## Au2CuPd2Sn in R3m
PBEsol results
enthalpy of formation: -0.11 eV/atom

## Al3 As3 Bi2 In2 in Imm2, #44
PET-OMat-S (machine-learned potential) results
enthalpy of formation: -0.15 eV/atom

## indium vanadium oxide (InVO4) in F-43m, #216
rSCAN results
enthalpy of formation: -2.14 eV/atom

## S7 Se1 Sn3 Zr1 in R3m, #160
r²SCAN results
enthalpy of formation: -0.78 eV/atom

## rock-salt ZrC
RPA@r²SCAN results
enthalpy of formation: -0.99 eV/atom
observed: formation enthalpy -44.1 kcal/mol (298 K)

## As2 S5 in Fdd2, #43
PET-MAD-S 1.6 (machine-learned potential) results
enthalpy of formation: -0.10 eV/atom
observed: As2 S5 (phase not stated): formation enthalpy -0.216 eV/atom (298 K)

## YPd2Al3 in P6/mmm
LDA results
enthalpy of formation: -0.89 eV/atom

## In4N2PAs in P3m1
PET-OMat-S (machine-learned potential) results
enthalpy of formation: 0.08 eV/atom

## AgGa3 intermetallic in P4/mmm, #123
PBEsol results
enthalpy of formation: 0.01 eV/atom

## Pd2Cd3 in P-3m1
WC results
enthalpy of formation: -0.29 eV/atom

## Ti4Cd3 intermetallic in P6/mmm, #191
r²SCAN+D3(BJ) results
remark: doubtful
enthalpy of formation: 0.09 eV/atom

## strontium yttrium scandium oxide (Sr4YSc7O16) in Pm, #6
SevenNet-l3i5 (machine-learned potential) results
enthalpy of formation: -3.33 eV/atom

## As2 Ga1 In2 N1 in P3m1, #156
N12 results
enthalpy of formation: 0.02 eV/atom

## B2 N1 Rh2 Sr1 in I4/mmm, #139
optB88-vdW results
enthalpy of formation: -0.83 eV/atom

## Cu3AgIn in Cm
r²SCAN+D4 results
enthalpy of formation: 0.06 eV/atom

## Pb1 S1 Sn1 Te1 in P2/m, #10
PBEsol results
enthalpy of formation: -0.40 eV/atom

## TaRh2 intermetallic in Cmcm, #63
vdW-DF-C09 results
remark: doubtful: it includes the strain energy of another functional's geometry
enthalpy of formation: -0.46 eV/atom

## Zr3VIn2C2 in P3m1
optB86b-vdW results
enthalpy of formation: -0.64 eV/atom

## Ge1 Ni1 Si1 in F-43m, #216
PET-OMat-S (machine-learned potential) results
enthalpy of formation: -0.23 eV/atom

## Ti3MoIr2 intermetallic in Cmmm, #65
HSE06 results
enthalpy of formation: -0.90 eV/atom

## Ir2PdMg3 intermetallic in Cmmm, #65
r²SCAN results
enthalpy of formation: -0.46 eV/atom

## F2 Mn1 O2 Sr2 in I4/mmm, #139
r²SCAN results
remark: not the ground state
enthalpy of formation: -3.16 eV/atom

## theta-Al2Cu in I4/mcm, #140
r²SCAN results
enthalpy of formation: -0.16 eV/atom
observed: formation enthalpy -9.75 kcal/mol (298 K)

## ZnTlAlS3Te in P1
r²SCAN results
enthalpy of formation: -0.70 eV/atom

## Br1 I3 O4 Y4 in Cm, #8
SevenNet-0+D3(BJ) (machine-learned potential) results
enthalpy of formation: -2.96 eV/atom

## Na6 Po2 Te1 in Immm, #71
optB86b-vdW results
remark: doubtful: it includes the strain energy of another functional's geometry
enthalpy of formation: -0.85 eV/atom

## NbPt2Cu in P4/mmm
r²SCAN results
enthalpy of formation: -0.32 eV/atom

## Ge3 Pb1 Si2 in Imm2, #44
PBEsol results
enthalpy of formation: 0.14 eV/atom

## yttrium rhodium aluminum germanide (Y3RhAl3Ge2) in P-62m, #189
AM05 results
enthalpy of formation: -0.90 eV/atom

## Hg1 Mg3 Se2 Te2 in Cmm2, #35
PBEsol results
enthalpy of formation: -0.79 eV/atom

## CaTaIr2Al intermetallic in I-4m2, #119
HSE06 results
enthalpy of formation: -0.73 eV/atom

## lithium beryllium tin telluride (Li2BeSnTe4) in I-4, #82
r²SCAN results
enthalpy of formation: -0.65 eV/atom